Calculated properties

Compound, Space group, Case, Functional, Remark, Result
trigonal TaW₃Se₅Te₃, P3m1, -, rVV10, -, "near-Fermi-level density of states (DOS, window half-width ≈ 0.4 eV) 0.517 states/eV per atom; VRH shear modulus G 21.25 GPa; Young's modulus (Voigt–Reuss–Hill average) 54.55 GPa; c11 116.0 GPa; c12 8.73 GPa; c13 26.39 GPa"
tetragonal Y₂Cu₄As₅, I4/mmm, "+1.6% uniaxial strain along [110], other dimensions held", MS-PBEl, -, "near-Fermi-level density of states (DOS, window half-width ≈ 0.4 eV) 0.300 states/eV per atom"
rhombohedral NbSi₆C₃Ge₄, R3m, -, r2SCAN, -, "near-Fermi-level density of states (DOS, window half-width ≈ 0.4 eV) 0.224 states/eV per atom"
trigonal Ni₂Pd₄Cu₃In₃, P3m1, at 9 GPa, PBEsol, "doubtful: the average over energy may be far from the value at the Fermi level itself, and can even change the other way", "near-Fermi-level density of states (DOS, window half-width ≈ 0.4 eV) 0.510 states/eV per atom"
hexagonal TiNb₂AlC₂, P6₃/mmc, +2.25% shear strain between [1-100] and [0001], r2SCAN, -, "near-Fermi-level density of states (DOS, window half-width ≈ 0.4 eV) 0.289 states/eV per atom; strain energy per atom 3.196 meV/atom; σ_shear 3.474 GPa"
hexagonal NbS₂, P6₃/mmc, -, vdW-DF-cx, -, "near-Fermi-level density of states (DOS, window half-width ≈ 0.4 eV) 0.593 states/eV per atom"
orthorhombic TaFeB₂, Pnma, -, PBEsol, -, "near-Fermi-level density of states (DOS, window half-width ≈ 0.4 eV) 0.559 states/eV per atom"
monoclinic CeAs₅, P2₁/m, on the lattice of CeP5, HSE06, -, "near-Fermi-level density of states (DOS, window half-width ≈ 0.4 eV) 0.465 states/eV per atom"